Q: What does DFT-r2SCAN give for Zn3CoSc8 in P6_3mc, hexagonal?
A: The interband ε2 (3 eV) is 13 and the interband ε2 (5 eV) is 4.8.

Task: estimate the DFT-r2SCAN result for Ga7CuSr2 in P-4m2, tetragonal.
Answer: interband ε2 (3 eV) 18 and interband ε2 (5 eV) 6.5

Task: estimate the DFT-r2SCAN result for ZnAuCuNi in F-43m, cubic.
Answer: interband ε2 (0.5 eV) 18, interband ε2 (0.75 eV) 5.4, interband ε2 (1 eV) 14, interband ε2 (1.25 eV) 15, interband ε2 (1.5 eV) 11 and interband ε2 (2 eV) 17

Task: estimate the DFT-r2SCAN result for NiAuAl2 in P4/mmm.
Answer: interband ε2 (0.5 eV) 40, interband ε2 (0.75 eV) 17, interband ε2 (1 eV) 9.1, interband ε2 (1.25 eV) 13, interband ε2 (1.5 eV) 24 and interband ε2 (2 eV) 21

Q: What does r2SCAN+rVV10 give for Ba4AlAs4 in P42/nmc?
A: The interband ε2 (3 eV) is 5.5 and the interband ε2 (5 eV) is 8.3.

Task: estimate the DFT-r2SCAN result for ZnAgZr in C2/m, monoclinic.
Answer: interband ε2 (3 eV) 12 and interband ε2 (5 eV) 7.2

Task: estimate the DFT-r2SCAN result for AgPd2Zr in Pmmn, orthorhombic.
Answer: interband ε2 (3 eV) 17 and interband ε2 (5 eV) 10

Q: What does DFT-r2SCAN give for Zn5Ir6Hf in Cmmm, orthorhombic?
A: The interband ε2 (0.5 eV) is 61, the interband ε2 (0.75 eV) is 34, the interband ε2 (1 eV) is 18, the interband ε2 (1.25 eV) is 13, the interband ε2 (1.5 eV) is 12 and the interband ε2 (2 eV) is 15.

Task: estimate the DFT-r2SCAN result for Sn2RhSr in Cmcm, orthorhombic.
Answer: interband ε2 (0.5 eV) 40, interband ε2 (0.75 eV) 27, interband ε2 (1 eV) 27, interband ε2 (1.25 eV) 18, interband ε2 (1.5 eV) 13 and interband ε2 (2 eV) 9.6

Q: What does DFT-r2SCAN give for Sn2Au9Sr3 in Immm, orthorhombic?
A: The interband ε2 (0.5 eV) is 59, the interband ε2 (0.75 eV) is 53, the interband ε2 (1 eV) is 57, the interband ε2 (1.25 eV) is 40, the interband ε2 (1.5 eV) is 28 and the interband ε2 (2 eV) is 16.

Q: What does DFT-r2SCAN give for SrPd5As3 in Cmcm?
A: The interband ε2 (0.5 eV) is 67, the interband ε2 (0.75 eV) is 43, the interband ε2 (1 eV) is 36, the interband ε2 (1.25 eV) is 30, the interband ε2 (1.5 eV) is 21 and the interband ε2 (2 eV) is 16.

Q: What does DFT-r2SCAN give for PdNiMo in Imm2, orthorhombic?
A: The interband ε2 (0.5 eV) is 49, the interband ε2 (0.75 eV) is 56, the interband ε2 (1 eV) is 52, the interband ε2 (1.25 eV) is 39, the interband ε2 (1.5 eV) is 37 and the interband ε2 (2 eV) is 35.

Q: What does DFT-r2SCAN give for Pt12Cu3Ga in P4/mmm?
A: The interband ε2 (0.5 eV) is 141, the interband ε2 (0.75 eV) is 90, the interband ε2 (1 eV) is 69, the interband ε2 (1.25 eV) is 38, the interband ε2 (1.5 eV) is 30 and the interband ε2 (2 eV) is 21.

Q: What does DFT-r2SCAN give for Ni2Cu5Zn2 in Cm?
A: The interband ε2 (3 eV) is 8.5 and the interband ε2 (5 eV) is 7.1.

Task: estimate the DFT-r2SCAN result for Ni2SnBi in Pmmn.
Answer: interband ε2 (0.5 eV) 92, interband ε2 (0.75 eV) 49, interband ε2 (1 eV) 33, interband ε2 (1.25 eV) 24, interband ε2 (1.5 eV) 22 and interband ε2 (2 eV) 15

Q: What does DFT-r2SCAN give for SnSrSe2F in P4/nmm, tetragonal?
A: The interband ε2 (3 eV) is 6.4 and the interband ε2 (5 eV) is 6.0.